## SrB6O10 (Cm)
r2SCAN+rVV10 results
ρ: 2.12 g cm⁻³
formation energy ΔE_cp relative to the most competing phases: 116 meV/atom
cohesive energy E_c: 6.69 eV per atom